{"formula": "breaking of the germanium-germanium bond in GeH(GeH3)(OH)-GeH3 (a molecular model of germanium) by the OH⁻ ion in water", "case": "3 further explicit waters, etchant at 1 mol/L, associative path", "xc": "PBE0-D3(BJ)/SMD//B3LYP-D4", "remark": "this method missed its lab check; ωB97M-V's barriers for Ge and SiGe are far above those from measured etch rates", "Gibbs energy barrier at 25 °C (largest rise from the reactants or any minimum reached first) [kJ/mol]": 76.5, "log10 of the Eyring rate per bond in s⁻¹ (25 °C, 1 mol/L of etchant)": -0.6}
{"formula": "monoclinic Hf0.5Zr0.5O2, space group P21/c, doped with gallium (6.25% of cation sites) and containing 1.56% compensating oxygen vacancies", "case": "stress-free, one quasi-random Hf15Zr15Ga2O63 cell", "xc": "r2SCAN+rVV10", "monoclinic angle [degrees]": 99.2, "volume per cation site [Å³]": 34.51}